At the DD-PBE0 on HSE06 geometries level, substitutional F on the O site (F_O) in m-zirconia (charge 0, spin 1/2, on the O site with 3 Zr at a mean 2.09 Å, about C1 symmetry, nucleus: Zr with 7 O at 2.07 to 2.29 Å, 3.32 Å from the atom with the most spin) (remark: not checked against measurements) shows a quadrupolar coupling constant of ⁹¹Zr of -21.8 MHz.